[PBEsol] low-cristobalite SiO2(101) (single-silanol coverage: 4.9 nm⁻²), band of the skeletal bend at N bonded to two C, Hf and Si (one mode per cell) at the reacting site after the step Hf-O-H* + SiH(NMe2)3 → Hf-O-SiH(NMe2)2* + HNMe2 (earlier: HfCl4 binds at O-H and loses Cl as HCl, then H2O replaces the grafted group's Cl with OH, releasing HCl (three times)), cell area 1.6 nm² (remark: not checked against measurements; the product may have lower forms): IR band intensity per simulation cell (electric field along the surface normal) = 5.8 km/mol
[r2SCAN+rVV10] H/Si(001)-(2×1) (fully covered apart from the reacting sites), band of the antisymmetric Si-H stretch of SiH3 bonded to Ge (2 modes per cell) at the reacting site after the step SiH3CH3(g) → SiH3* + CH3* (at the two atoms of one dimer (bare Si and bare Ge)), cell area 2.4 nm² (remark: not checked against measurements; the product may have lower forms): IR band intensity per simulation cell (electric field along the surface normal) = 1.1 km/mol
[PBEsol] amorphous InGaZnO4 with a surface OH density of 6.9 nm⁻², band of the rock of CH3 bonded to Si (the 3rd highest in wavenumber of 3 such; one mode per cell) at the reacting site after the step O-H* + SiMe3(NMe2) → O-SiMe3* + HNMe2, cell area 1.2 nm² (remark: not checked against measurements; one small patch, and a learned potential made the glass; the product may have lower forms; rough, from few k-points): total in-plane IR intensity per cell (both components added) = 0.2 km/mol
[rev-vdW-DF2] β-Si3N4(0001) with 6.0 NH2 and 6.0 NH per nm², band of the N-H stretch of weakly hydrogen-bonded NH bonded to two Si (one mode per cell) at the reacting site before the step N-H* + Ru(EtCp)(dmpd) → N-Ru(EtCp)* + Hdmpd (dmpd = 2,4-dimethylpentadienyl), 1.5 nm² cell (remark: not checked against measurements): IR band intensity per simulation cell (electric field along the surface normal) = 12 km/mol